HSE06 run on stannite CCdTS [I-42m], substitutional germanium on the sulfur site, 1 out of 16 (remark: doubtful: it includes the strain energy of another functional's geometry) finished: substitution energy E_sub = 3.05 eV
r2SCAN+rVV10 run on CeNiB4 [I4/mmm], neutral vacancy on the cerium sublattice (20-fold site), calculated in a cell of 24 atoms finished: density of states within about 0.4 eV of the Fermi energy = 0.705 states/eV per atom
PBEsol run on Ta4WC5 [I4/mmm] finished: lowest optical phonon frequency at Γ (imaginary shown as negative) = 90.92 cm^-1
PBEsol run on MoCoGa [F-43m], substitutional iridium on the cobalt site, 1 out of 8 finished: substitution energy E_sub = 0.08 eV
PET-OMat-S (machine-learned potential) run on TiV3In2 [Amm2] finished: transverse wave speed cT in a polycrystalline solid = 2.917 km/s, θD^el = 377.1 K
LDA run on Sc3NiZn2 [P4/mmm], (110) surface, 6.8 Å film finished: density of states within about 0.2 eV of the Fermi energy = 1.098 states/eV per atom
LDA run on Sc4FeCoSi2Ge2 [Cm] (remark: doubtful: it includes the strain energy of another functional's geometry) finished: enthalpy of mixing ΔH_mix from the C2/m end members Sc2FeSiGe and Sc2CoSiGe = -0.104 meV atom⁻¹
PET-MAD-S 1.6 (machine-learned potential) run on Si8C2SnGe5 [Fmm2] finished: bulk modulus B = 93 GPa